Task: estimate the rSCAN result for PbHgMg4Se4Te2 (space group Cm) ((010) biaxial strain, ε = +3%).
Answer: computed E_g 1.2 eV

Task: estimate the PET-OMAD-S+D3(BJ) (machine-learned potential) result for PtSnS4 (space group P3m1) ((0001) biaxial strain, ε = -3%) (remark: doubtful: it relaxed to a cell whose proportions differ from the given one's by over 8%).
Answer: elastic strain energy 20.21 meV/atom and mean in-plane stress σ_∥ (positive = tensile) -5.835 GPa

Task: estimate the DFT (r2SCAN) result for Ru2GeSi (space group P21) ((010) biaxial strain, ε = +1.2%).
Answer: lattice parameter a 4.834 Å, b-axis lattice constant 4.726 Å, c 4.852 Å, crystal density 9.077 g cm⁻³, mean nearest-neighbour distance 2.414 Å and shortest center-to-vertex distance in the Ru coordination polyhedron 2.400 Å

Task: estimate the HISS result for Zn6Zr3HfSc2 (space group I4mm) ((001) biaxial strain, ε = -1%).
Answer: computed E_g 0.0 eV

Q: What does MACE-MPA-0 (machine-learned potential) give for Cu3Co4Ru (space group Pmmm)?
A: The mean atomic volume is 12 Å³/atom.

Q: What does DFT (r2SCAN) give for GaTiBr6 (space group R-3)?
A: The compression modulus is 27 GPa.

Q: What does EV93 give for Zn2NF (space group I41/amd)?
A: The computed E_g is 0.6 eV.
Experimentally, Zn2NF (phase not stated) has a band gap of 2.8 eV.

Q: What does DFT (PBEsol) give for CuCaAs (space group I41md)?
A: The computed E_g is 0.0 eV.

Task: estimate the rev-vdW-DF2 result for OF2 (space group Pnma) (at 8 gigapascals).
Answer: mean atomic volume 10 Å³/atom

Q: What does PET-MAD-S 1.6 (machine-learned potential) give for Zn2RbCl5 (space group C2) (remark: without LO-TO splitting)?
A: The highest optical phonon frequency at Γ is 346 cm-1.

Q: What does vdW-DF-cx give for C32H30O8S2 (space group P-1) (at 1.5 gigapascals)?
A: The hole conductivity effective mass (directional harmonic mean) is 5.518 m_0.

Task: estimate the DFT (PBEsol) result for Al2CoMn2B2 (space group Cmmm).
Answer: ΔE_f -0.5 eV/atom

Task: estimate the WC result for ZnIr2Sc2 (space group Immm).
Answer: DOS within ~0.2 eV of E_F 0.536 states/eV per atom

Task: estimate the vdW-DF3-opt1 result for Ag3P11 (space group Cm) (at 3 GPa).
Answer: hole conductivity effective mass (directional harmonic mean) 0.341 m_0

Task: estimate the MACE-MPA-0 (machine-learned potential) result for FeMn (space group P6mm).
Answer: ΔE_f 0.1 eV/atom

Task: estimate the DFT (r2SCAN) result for HfRb2Cl4Br2 (space group C2/m).
Answer: ΔE_f -2.2 eV/atom

Task: estimate the DFT (PBEsol) result for KCsH2I4 (space group I422).
Answer: elastic-constant Debye temperature T_D 97.89 K

Q: What does HSEsol give for GaHfMg2 (space group P4/mmm)?
A: The lowest optical phonon frequency at Γ (imaginary shown as negative) is 141.6 cm-1.

Task: estimate the HSE12s result for MoRe4Ta2 (space group C2/m).
Answer: computed E_g 0.0 eV

Task: estimate the PET-OMat-S (machine-learned potential) result for NbRuFeIn (space group F-43m).
Answer: mean atomic volume 16 Å³/atom

Task: estimate the r2SCAN+rVV10 result for VTe5 (space group Cmcm).
Answer: compression modulus 25 GPa

Task: estimate the DFT (r2SCAN) result for TiHfCa2O6 (space group P4/mbm).
Answer: ΔE_f -3.6 eV/atom

Task: estimate the DFT-LDA result for Sr3Sc2HfO9 (space group P-3m1).
Answer: DOS within ~0.4 eV of E_F 0.727 states/eV per atom

Task: estimate the PET-OMAD-S (machine-learned potential) result for NbHf4N4 (space group I4/m) (at 5 gigapascals).
Answer: mean atomic volume 12 Å³/atom

Q: What does DFT (PBEsol) give for Ti2Nb3CrN6 (space group P3m1)?
A: The mean atomic volume is 10 Å³/atom.

Q: What does DFT (PBEsol) give for CuBr2 (space group Pa-3)?
A: The crystal density is 5.958 g cm⁻³, the mean nearest-neighbour distance is 2.572 Å, the lattice parameter a is 6.291 Å and the average of the 6 shortest interatomic distances from the Cu site is 2.572 Å.
In experiments on CuBr2 (phase not stated), the density is 4.71 g/cm³ (monoclinic crystals).

Task: estimate the r2SCAN+D3(BJ) result for C4H9NO4Se (space group Pc) (at 1.5 GPa).
Answer: mean atomic volume 9 Å³/atom

Task: estimate the SevenNet-0 (machine-learned potential) result for Pb3TeSeI2 (space group Cm) (remark: without LO-TO splitting).
Answer: highest optical phonon frequency at Γ 121 cm-1

Q: What does r2SCAN-L give for Sn4SSeTe2 (space group Cmmm) (remark: doubtful: it includes the strain energy of another functional's geometry)?
A: The ΔE_f is -0.3 eV/atom.

Task: estimate the r2SCAN+SOC result for AuAg2Sb4 (space group C2/m) ((001) biaxial strain, ε = +1%).
Answer: DOS within ~0.2 eV of E_F 0.471 states/eV per atom

Task: estimate the N12 result for BiSr2SbO6 (space group R-3) (at 8 gigapascals).
Answer: hole conductivity effective mass (directional harmonic mean) 1.129 m_0

Q: What does DFT (PBEsol) give for GaNi9Sc2 (space group P4/mmm) (+2.4% biaxial (001) strain at constant perpendicular cell length)?
A: The mean nearest-neighbour distance is 2.553 Å, the shortest center-to-vertex distance in the Ni coordination polyhedron is 2.485 Å and the longest Ni–neighbour distance in the first coordination sphere is 2.635 Å.